{"compound": "PtZrSiGe", "space_group": "Pmm2, no. 25", "method": "PBE", "remark": "doubtful: it includes the strain energy of another functional's geometry", "mixing enthalpy with respect to Pmma ZrPtSi₂ and Pmma ZrPtGe₂ [meV/atom]": -0.977}